With DFT-HSE06, we obtain for ZnSiAsP (I212121) a phonon thermal conductivity along a at 300 K from the BTE with HSE06 force constants of 20.29 W/(m·K), a lattice contribution to the thermal conductivity along b at 300 K (Boltzmann transport, HSE06 hybrid functional) of 19.92 W/(m·K), a HSE06 lattice thermal conductivity κ_lat in the c direction at 300 K from the phonon Boltzmann equation of 19.27 W/(m·K), a phonon mean free path at 50% cumulative lattice thermal conductivity at 300 K (BTE, HSE06) of 343.5 nm, a mean lattice contribution to the thermal conductivity at 300 K with all elements monoisotopic (Boltzmann equation, HSE06) of 20.49 W/(m·K) and a HSE06-BTE ratio of four-phonon to total scattering for heat-conducting modes at T = 300 K of 6.5 %.